Simulation summary

[r²SCAN+rVV10] a vacancy of O at the 180° domain wall on (100) in polar orthorhombic (Pca21) HfO2, with the tetragonal pattern kept and the polar layers in register, charge 0, defect at (0.25, 0.75, 0.25) of the non-polar parent's cell, 3-fold O site, one defect per 51 Å² of wall, wall moving with oxygen staying in its cation tetrahedron (remark: not checked against measurements; the fixed cell favours places midway through a step; depends on the cell's width): domain-wall step barrier through the defect, easier direction = 0.078 eV, ΔE‡ of the domain-wall step through the defect, harder direction = 0.080 eV, overall energy barrier for the domain wall to pass the defect, easier direction = 0.424 eV, overall DW propagation barrier across the defect site (harder direction) = 0.446 eV
[HSE] Ba-doped tetragonal (P42/nmc) HfO2 with Ba on 9.38% of cation sites and compensating vacancies on 4.69% of O sites, σ = 0, single SQS configuration, Hf29Ba3O61 (remark: not checked against measurements; the tetragonal cell is distorted, and is tetragonal only on average): pseudocubic lattice parameter, shortest axis = 5.151 Å, intermediate-length cell edge in the pseudocubic setting = 5.166 Å, long-axis lattice parameter of the pseudocubic cell = 5.197 Å